First-principles data

RhPt5Al4 (space group P4/mmm); MACE-MPA-0 (machine-learned potential); B_0: 214 GPa
B1 Cu1 S1 Se1 (space group Cc), biaxially strained by +1.6% in the (100) plane; hybrid DFT (HSE06); theoretical lowest direct band-gap energy E_dir: 2.394 eV; median photon energy of the optical transitions: 6.734 eV; elastic strain energy: 5.393 meV atom⁻¹; average of the two in-plane principal stresses (tension taken as positive): 3.424 GPa